Crystal; Space group; Functional; Remark; Result
trigonal Pb3SSe2; P-3m1; PET-OMAD-S (machine-learned potential); -; "Hill-averaged shear modulus GH 23.25 GPa; modulus of elasticity (Hill average) 60.23 GPa; c11 79.10 GPa; c12 26.37 GPa; c13 41.62 GPa; c33 64.13 GPa"
tetragonal PbCaF4; P4/mmm; PET-OMAD-S (machine-learned potential); -; "Hill-averaged shear modulus GH 29.31 GPa; modulus of elasticity (Hill average) 78.00 GPa; highest Gamma-point phonon wavenumber of the calculated cell 354.6 1/cm; mixing energy relative to CaF2 and PbF2 in the Fm-3m structure 17.46 meV/atom; ν_VRH 0.331; longitudinal sound velocity vl (polycrystalline) 4.429 km/s"
K2CdHgSb2; P-6m2; PET-MAD-S 1.6 (machine-learned potential); -; "Hill-averaged shear modulus GH 17.33 GPa; modulus of elasticity (Hill average) 42.08 GPa; c11 77.03 GPa; c12 23.38 GPa; c13 9.07 GPa; c33 24.13 GPa"
monoclinic NiCuGe3O8; Cm; DFT-PBEsol; -; "Hill-averaged shear modulus GH 72.23 GPa; modulus of elasticity (Hill average) 187.8 GPa; highest Gamma-point phonon wavenumber of the calculated cell 706.7 1/cm; maximum local spin moment 1.567 μ_B; mixing energy relative to Ni2Ge3O8 and Cu2Ge3O8 in the C2/m structure 0.791 meV/atom; ν_VRH 0.300"
Ca2Ag5AuGa4; Immm; PET-MAD-S 1.6 (machine-learned potential); -; "Hill-averaged shear modulus GH 35.83 GPa; modulus of elasticity (Hill average) 92.84 GPa; highest Gamma-point phonon wavenumber of the calculated cell 229.7 1/cm; mixing energy relative to CaAg3Ga2 and CaAu3Ga2 in the Cmmm structure -3.153 meV/atom; ν_VRH 0.296; longitudinal sound velocity vl (polycrystalline) 3.974 km/s"
tetragonal InAlLa2Ca4O2; I4/mmm; MACE-MPA-0 (machine-learned potential); -; "Hill-averaged shear modulus GH 37.76 GPa; modulus of elasticity (Hill average) 92.65 GPa; highest Gamma-point phonon wavenumber of the calculated cell 266.8 1/cm; ν_VRH 0.227; longitudinal sound velocity vl (polycrystalline) 5.041 km/s; aggregate shear-wave velocity VS 2.996 km/s"
trigonal NbHf2C3; P-3m1; MACE-MPA-0 (machine-learned potential); -; "Hill-averaged shear modulus GH 195.4 GPa; modulus of elasticity (Hill average) 480.3 GPa; c11 543.6 GPa; c12 157.7 GPa; c13 176.0 GPa; c33 551.6 GPa"
cubic HgBaNaAs; F-43m; PET-OMAD-S (machine-learned potential); -; "Hill-averaged shear modulus GH 9.30 GPa; modulus of elasticity (Hill average) 25.44 GPa; c11 55.01 GPa; c12 20.36 GPa; c44 5.97 GPa; ν_VRH 0.367"
RbK2P; Fm-3m; MACE-MPA-0+D3(BJ) (machine-learned potential); -; "Hill-averaged shear modulus GH 13.06 GPa; modulus of elasticity (Hill average) 34.20 GPa; c11 38.62 GPa; c12 25.49 GPa; c44 20.64 GPa; ν_VRH 0.309"
InSi2; R-3m; MACE-MPA-0 (machine-learned potential); -; "Hill-averaged shear modulus GH 11.03 GPa; modulus of elasticity (Hill average) 30.21 GPa; c11 86.89 GPa; c12 30.62 GPa; c13 17.71 GPa; c33 53.42 GPa"
tetragonal AgLaO; P4/nmm; DFT (LDA); -; "Hill-averaged shear modulus GH 24.85 GPa; modulus of elasticity (Hill average) 67.02 GPa; c11 121.5 GPa; c12 53.24 GPa; c13 52.53 GPa; c33 106.4 GPa"
monoclinic YGd3O4F4; Cm; SevenNet-0 (machine-learned potential); -; "Hill-averaged shear modulus GH 53.73 GPa; modulus of elasticity (Hill average) 139.6 GPa; highest Gamma-point phonon wavenumber of the calculated cell 516.8 1/cm; mixing energy relative to GdOF and YOF in the R-3m structure 1.072 meV/atom; ν_VRH 0.299; longitudinal sound velocity vl (polycrystalline) 5.200 km/s"
MoAg; P21/m; EAM (force field); doubtful; "Hill-averaged shear modulus GH 37.01 GPa; modulus of elasticity (Hill average) 101.0 GPa; ν_VRH 0.365; longitudinal sound velocity vl (polycrystalline) 4.239 km/s; aggregate shear-wave velocity VS 1.954 km/s; elastic Debye temperature θD 252.7 K"
NaAlAsH; P63mc; PET-OMat-S (machine-learned potential); -; "Hill-averaged shear modulus GH 22.28 GPa; modulus of elasticity (Hill average) 55.08 GPa; c11 91.20 GPa; c12 25.84 GPa; c13 17.43 GPa; c33 38.77 GPa"
trigonal Ti2WTa2C5; P3m1; PET-OMat-S (machine-learned potential); doubtful: the cell is unstable against strain in DFT; "Hill-averaged shear modulus GH 68.28 GPa; modulus of elasticity (Hill average) 188.5 GPa; c11 461.9 GPa; c12 143.3 GPa; c13 132.7 GPa; c33 650.6 GPa"
orthorhombic Pd3PtNb2; Pmm2; PET-OMAD-S (machine-learned potential); -; "Hill-averaged shear modulus GH 86.74 GPa; modulus of elasticity (Hill average) 229.0 GPa; ν_VRH 0.320; longitudinal sound velocity vl (polycrystalline) 5.092 km/s; aggregate shear-wave velocity VS 2.619 km/s; elastic Debye temperature θD 351.6 K"
hexagonal NiIr2Ti3Si3; P-62m; MACE-MPA-0 (machine-learned potential); -; "Hill-averaged shear modulus GH 72.80 GPa; modulus of elasticity (Hill average) 191.7 GPa; c11 337.4 GPa; c12 172.4 GPa; c13 133.3 GPa; c33 164.7 GPa"
orthorhombic SnAl2O5; Cmcm; DFT-PBEsol; -; "Hill-averaged shear modulus GH 81.23 GPa; modulus of elasticity (Hill average) 211.2 GPa; ν_VRH 0.300; longitudinal sound velocity vl (polycrystalline) 7.733 km/s; aggregate shear-wave velocity VS 4.132 km/s"
trigonal AlIn2NP2; P3m1; PET-MAD-S 1.6 (machine-learned potential); -; "Hill-averaged shear modulus GH 39.70 GPa; modulus of elasticity (Hill average) 103.3 GPa; c11 148.1 GPa; c12 55.32 GPa; c13 49.68 GPa; c33 177.1 GPa"
tetragonal InLiMg2S4; I-42m; MACE-MPA-0 (machine-learned potential); -; "Hill-averaged shear modulus GH 20.28 GPa; modulus of elasticity (Hill average) 53.20 GPa; c11 61.16 GPa; c12 38.58 GPa; c13 40.01 GPa; c33 64.54 GPa"
cubic Ti3HfCN3; Pm-3m; PET-OMAD-S (machine-learned potential); -; "Hill-averaged shear modulus GH 168.2 GPa; modulus of elasticity (Hill average) 412.5 GPa; c11 562.0 GPa; c12 95.44 GPa; c44 134.8 GPa; ν_VRH 0.226"
orthorhombic Cu5Co; Cmmm; EAM (force field); -; "Hill-averaged shear modulus GH 52.73 GPa; modulus of elasticity (Hill average) 139.6 GPa; ν_VRH 0.324; longitudinal sound velocity vl (polycrystalline) 4.771 km/s; aggregate shear-wave velocity VS 2.434 km/s; elastic Debye temperature θD 357.5 K"
Cu2HgGeSSe3; Cm; PET-MAD-S 1.6 (machine-learned potential); -; "Hill-averaged shear modulus GH 23.89 GPa; modulus of elasticity (Hill average) 63.32 GPa; ν_VRH 0.325; longitudinal sound velocity vl (polycrystalline) 3.854 km/s; aggregate shear-wave velocity VS 1.962 km/s; elastic Debye temperature θD 232.3 K"
orthorhombic SnTa5; Cmmm; PET-OMAD-S (machine-learned potential); -; "Hill-averaged shear modulus GH 63.52 GPa; modulus of elasticity (Hill average) 170.4 GPa; ν_VRH 0.341; longitudinal sound velocity vl (polycrystalline) 4.097 km/s; aggregate shear-wave velocity VS 2.013 km/s; elastic Debye temperature θD 256.4 K"
In2B3As4Sb; Cm; MACE-MPA-0 (machine-learned potential); -; "Hill-averaged shear modulus GH 17.94 GPa; modulus of elasticity (Hill average) 49.35 GPa; ν_VRH 0.375; calculated Vickers hardness (empirical relation) 2.710 GPa; longitudinal sound velocity vl (polycrystalline) 3.970 km/s; aggregate shear-wave velocity VS 1.776 km/s"
monoclinic Sn3Ge3SeSTe4; Cm; DFT-PBEsol; -; "Hill-averaged shear modulus GH 25.71 GPa; modulus of elasticity (Hill average) 63.51 GPa; ν_VRH 0.235; longitudinal sound velocity vl (polycrystalline) 3.466 km/s; aggregate shear-wave velocity VS 2.039 km/s; elastic Debye temperature θD 225.0 K"
trigonal Au2ZrYGe2; P3m1; MACE-MPA-0 (machine-learned potential); -; "Hill-averaged shear modulus GH 39.63 GPa; modulus of elasticity (Hill average) 104.2 GPa; c11 158.0 GPa; c12 81.17 GPa; c13 75.61 GPa; c33 95.70 GPa"
hexagonal Ti6BAs2; P-62m; MACE-MPA-0 (machine-learned potential); -; "Hill-averaged shear modulus GH 86.95 GPa; modulus of elasticity (Hill average) 222.3 GPa; c11 280.1 GPa; c12 130.7 GPa; c13 110.0 GPa; c33 250.0 GPa"
orthorhombic BiLiRb2; Cmcm; MACE-MPA-0 (machine-learned potential); -; "Hill-averaged shear modulus GH 7.40 GPa; modulus of elasticity (Hill average) 18.47 GPa; ν_VRH 0.248; longitudinal sound velocity vl (polycrystalline) 2.401 km/s; aggregate shear-wave velocity VS 1.389 km/s; elastic Debye temperature θD 132.2 K"
trigonal In5AlAs6; P-31m; PET-OMAD-S (machine-learned potential); -; "Hill-averaged shear modulus GH 16.15 GPa; modulus of elasticity (Hill average) 44.81 GPa; highest Gamma-point phonon wavenumber of the calculated cell 211.5 1/cm; mixing energy relative to AlAs and InAs in the P63/mmc structure 18.53 meV/atom; ν_VRH 0.388; longitudinal sound velocity vl (polycrystalline) 3.671 km/s"
Mg3PdGa2Al3; P-62m; SevenNet-0 (machine-learned potential); -; "Hill-averaged shear modulus GH 13.73 GPa; modulus of elasticity (Hill average) 38.58 GPa; c11 87.89 GPa; c12 58.04 GPa; c13 58.85 GPa; c33 83.58 GPa"
MgAs2; I4122; SevenNet-0 (machine-learned potential); -; "Hill-averaged shear modulus GH 9.10 GPa; modulus of elasticity (Hill average) 24.80 GPa; c11 39.28 GPa; c12 25.95 GPa; c13 22.69 GPa; c33 50.36 GPa"